DFT results

When Ba3Y2Zr2Si16N28 in Pm is calculated with r2SCAN meta-GGA, the density is 4.43 g/cm³, the energy above competing phases is 37 meV/atom and the cohesive energy is 6.01 eV/atom.
When the thallium cadmium telluride Tl2CdTe4 in I-4 is calculated with r2SCAN+rVV10, the density is 6.81 g/cm³, the energy above competing phases is 81 meV/atom and the cohesive energy is 2.52 eV/atom.
When the magnesium hafnium tantalum nitride MgHf2TaN4 in P4/mmm is calculated with r2SCAN meta-GGA, the density is 11.70 g/cm³, the energy above competing phases is 87 meV/atom, the cohesive energy is 6.79 eV/atom and the states at Fermi level is 0.21 per eV per atom.
When Al2Se3 (defect wurtzite, P63mc) is measured, the density is 3.91 g/cm³. When Al2Se3 (phase not stated) is measured, the cohesive energy is 3.93 eV per atom (heats of formation). We ran r2SCAN meta-GGA on aluminium selenide in Imm2 and found that its density is 3.81 g/cm³, its energy above competing phases is -40 meV/atom and its cohesive energy is 3.95 eV/atom.
When ZrGeO3 in P2_1/c is calculated with r2SCAN meta-GGA, the density is 5.02 g/cm³ and the cohesive energy is 6.35 eV/atom.
We ran r2SCAN meta-GGA on Hf4Ta4GeSi8As3SeS3 in P4mm and found that its density is 8.93 g/cm³, its energy above competing phases is 26 meV/atom and its states at Fermi level is 0.21 per eV per atom.
We ran r2SCAN+rVV10 on NaHoGe2Te4 in R-3m and found that its density is 5.99 g/cm³ and its energy above competing phases is 70 meV/atom.
When Ag8Cu7Al16RhS32 in P-42m is calculated with r2SCANh, the density is 3.75 g/cm³.
When NaMg6GaS8 in Fm-3m is calculated with r2SCAN meta-GGA, the density is 2.89 g/cm³, the energy above competing phases is 41 meV/atom and the cohesive energy is 3.86 eV/atom.
We ran r2SCAN+rVV10 on Ce6RuTe2 in P-62m and found that its density is 7.93 g/cm³, its energy above competing phases is 61 meV/atom, its cohesive energy is 4.99 eV/atom and its states at Fermi level is 1.35 per eV per atom.
When the barium platinum germanide BaPtGe in P2_13 is calculated with r2SCAN meta-GGA, the density is 8.59 g/cm³, the energy above competing phases is -177 meV/atom, the cohesive energy is 4.89 eV/atom and the states at Fermi level is 0.20 per eV per atom.
When the cesium scandium antimonide Cs6ScSb3 in P2_1/m is calculated with r2SCAN+rVV10, the density is 4.36 g/cm³, the energy above competing phases is 24 meV/atom and the cohesive energy is 2.41 eV/atom.